First-principles data

- TaTi7N4 (No. 12), dopants far apart: r²SCAN+SOC electronic density of states near the Fermi level (within about 0.4 eV) 0.458 states/eV per atom
- Ti3Se2 (I4/mmm): vdW-DF3-opt1 electronic density of states near the Fermi level (within about 0.4 eV) 0.663 states/eV per atom
- Heusler MnCo2Sn, substitutional Ga impurity at the Sn site, 1 out of 8: r²SCAN electronic density of states near the Fermi level (within about 0.4 eV) 0.606 states/eV per atom, spin polarization P close to the Fermi level -4.40 %, M_tot per cell 41.17 Bohr magnetons, maximum local spin moment 3.504 Bohr magnetons
- HfVCo4 (No. 216), substitutional Zr impurity at the Hf site, 1 out of 4: r²SCAN electronic density of states near the Fermi level (within about 0.4 eV) 1.013 states/eV per atom, spin polarization P close to the Fermi level -22.82 %, maximum local spin moment 1.672 Bohr magnetons
- Pt2Au2Cu3 (No. 2), substitutional Zn impurity at the Au site, 1 out of 8: HSE12s electronic density of states near the Fermi level (within about 0.4 eV) 0.263 states/eV per atom
- MoAlB4 (No. 71), substitutional F impurity at the B site, 1 out of 16: r²SCAN electronic density of states near the Fermi level (within about 0.4 eV) 0.245 states/eV per atom
- AuAl (No. 187): GGA-PBEsol electronic density of states near the Fermi level (within about 0.4 eV) 0.296 states/eV per atom
- Li2PtAl (No. 216): r²SCAN+SOC (remark: doubtful) electronic density of states near the Fermi level (within about 0.4 eV) 0.323 states/eV per atom
- ScHfSb (No. 129), substitutional In impurity at the Sb site, 1 out of 8: GGA-PBEsol electronic density of states near the Fermi level (within about 0.4 eV) 0.787 states/eV per atom
- rhombohedral Sb, substitutional Au atom, with 3.12% gold: optB88-vdW electronic density of states near the Fermi level (within about 0.4 eV) 0.291 states/eV per atom
- Co2Pd (No. 189), neutral Pd vacancy, 36-atom simulation cell: r²SCAN electronic density of states near the Fermi level (within about 0.4 eV) 0.835 states/eV per atom, spin polarization P close to the Fermi level -67.37 %, maximum local spin moment 2.088 Bohr magnetons
- RhCoNiAl3 (No. 99), substitutional Cu impurity at the Rh site, 1 out of 4: r²SCAN electronic density of states near the Fermi level (within about 0.4 eV) 0.353 states/eV per atom, spin polarization P close to the Fermi level 3.18 %, maximum local spin moment 0.851 Bohr magnetons
- Ta3W2Mo2 (Fmmm): optPBE-vdW electronic density of states near the Fermi level (within about 0.4 eV) 0.635 states/eV per atom
- UAsS (No. 129), neutral interstitial H, 24-atom simulation cell: GGA-PBEsol electronic density of states near the Fermi level (within about 0.4 eV) 1.541 states/eV per atom, spin polarization P close to the Fermi level 66.96 %, M_tot per cell 17.59 Bohr magnetons, maximum local spin moment 1.789 Bohr magnetons
- FeCoNi5Pt (Immm): r²SCAN electronic density of states near the Fermi level (within about 0.4 eV) 0.814 states/eV per atom, spin polarization P close to the Fermi level -65.68 %, G_VRH 104.8 GPa, isotropic Young's modulus in the Voigt–Reuss–Hill (VRH) scheme 270.6 GPa, maximum local spin moment 3.289 Bohr magnetons, ΔH_mix relative to FeCoPt6 (Fm-3m) and FeCoNi6 (Fm-3m) -7.317 meV atom⁻¹
- Zr2TiSe3Te3 (No. 156): DFT-LDA (remark: doubtful) electronic density of states near the Fermi level (within about 0.4 eV) 0.331 states/eV per atom
- NiCo2S4 (I41/amd), Ga substituting for Ni, 1 in 4: GGA-PBEsol electronic density of states near the Fermi level (within about 0.4 eV) 0.501 states/eV per atom
- Y8Pt3PSe4 (No. 166), neutral P-on-Pt antisite, 32-atom simulation cell: HISS electronic density of states near the Fermi level (within about 0.4 eV) 0.489 states/eV per atom
- L12 TaCo3 (No. 221), substitutional Sb impurity at the Ta site, with 25% antimony: r²SCAN electronic density of states near the Fermi level (within about 0.4 eV) 0.871 states/eV per atom
- Cu3AsSe4 (P-43m), P substituting for Se, 1 in 16: optPBE-vdW electronic density of states near the Fermi level (within about 0.4 eV) 0.485 states/eV per atom
- A15 V3Si (Pm-3n): r²SCAN+rVV10 electronic density of states near the Fermi level (within about 0.4 eV) 1.174 states/eV per atom
- CeAu4Zn2 (I4/mmm), Ni substituting for Au, 1 in 16: DFT-LDA electronic density of states near the Fermi level (within about 0.4 eV) 1.504 states/eV per atom, spin polarization P close to the Fermi level 2.35 %, M_tot per cell 0.153 Bohr magnetons, maximum local spin moment 0.477 Bohr magnetons
- Hf2ZrIr9 (No. 123), substitutional Ta impurity at the Hf site, 1 out of 4: WC electronic density of states near the Fermi level (within about 0.4 eV) 0.684 states/eV per atom
- TiWN2 (No. 156), neutral N vacancy (next to 4 W), 32-atom simulation cell: v2-sregTM electronic density of states near the Fermi level (within about 0.4 eV) 0.504 states/eV per atom
- B2 PdAl (Pm-3m), Ni substituting for Pd, 1 in 16: HSE electronic density of states near the Fermi level (within about 0.4 eV) 0.283 states/eV per atom
- Nb8RuAl3C4 (Imm2), Ta substituting for Nb (site 3 of 4), 6.25% Ta: GGA-PBEsol electronic density of states near the Fermi level (within about 0.4 eV) 0.416 states/eV per atom
- ScTiCo2 (No. 225): GGA-PBEsol (remark: doubtful) electronic density of states near the Fermi level (within about 0.4 eV) 0.867 states/eV per atom, spin polarization P close to the Fermi level 5.44 %, maximum local spin moment 0.401 Bohr magnetons
- Ba2PdAu3Zn4 (No. 115), substitutional Hg impurity at the Au site (4-fold site), 1 out of 12: r²SCAN+SOC electronic density of states near the Fermi level (within about 0.4 eV) 0.449 states/eV per atom
- MgZrRh (P4/nmm): HSE electronic density of states near the Fermi level (within about 0.4 eV) 0.435 states/eV per atom
- PtTe (No. 166): HISS electronic density of states near the Fermi level (within about 0.4 eV) 0.358 states/eV per atom
- TiV2 (No. 194): DFT-LDA electronic density of states near the Fermi level (within about 0.4 eV) 1.839 states/eV per atom
- Zr6PtSb2 (P31m), As substituting for Sb, 1 in 12: GGA-PBEsol electronic density of states near the Fermi level (within about 0.4 eV) 0.729 states/eV per atom